Calculated properties

Formula & Symmetry & Method & Result & lab value \\
\hline
LaSeCl & Pnma & r2SCAN+rVV10 & density ρ 5.59 g/cm3; energy above the convex hull of competing phases -26 meV atom⁻¹; atomization energy per atom 5.36 eV atom⁻¹ & - \\
LiSn$_2$Se$_3$ & C2/m & r2SCAN+rVV10 & density ρ 5.62 g/cm3; energy above the convex hull of competing phases 36 meV atom⁻¹; atomization energy per atom 3.45 eV atom⁻¹; electronic DOS g(E$_F$) 0.33 per eV per atom & - \\
TlPt3O4 & Fm-3m & r2SCAN & density ρ 12.48 g/cm3; energy above the convex hull of competing phases -32 meV atom⁻¹; atomization energy per atom 4.49 eV atom⁻¹ & - \\
KBeAs & P6$_3$/mmc & PBE & density ρ 2.95 g/cm3; energy above the convex hull of competing phases -74 meV atom⁻¹; atomization energy per atom 2.92 eV atom⁻¹ & - \\
BiSBr & Pnma & rev-vdW-DF2 & density ρ 5.93 g/cm3; energy above the convex hull of competing phases 34 meV atom⁻¹ & density 6.83 g/cm³ (298 K, X-ray) \\
CaSb$_2$ & P2$_1$/m & r2SCAN+rVV10 & density ρ 5.51 g/cm3; energy above the convex hull of competing phases -2 meV atom⁻¹; atomization energy per atom 3.33 eV atom⁻¹; electronic DOS g(E$_F$) 0.24 per eV per atom & - \\
LiGa$_2$SbO$_6$ & R3 & r2SCAN & density ρ 6.00 g/cm3; energy above the convex hull of competing phases 42 meV atom⁻¹; atomization energy per atom 4.62 eV atom⁻¹ & - \\
LaIn$_2$ & Imma & PBEsol & density ρ 7.48 g/cm3; electronic DOS g(E$_F$) 0.86 per eV per atom & - \\